First-principles data

the silver copper iron oxide AgCuFe2O4 [P-6m2] was studied in r²SCAN, where its unit-cell parameter a equals 3.027 Å and its c-axis lattice parameter equals 11.97 Å. Within r²SCAN, Nb_Si in 3C-SiC (sublattice concentration 1/27) (remark: doubtful) is found to have a cell spin magnetic moment of 0.389 μB and a maximum site-projected spin moment of 0.027 μB.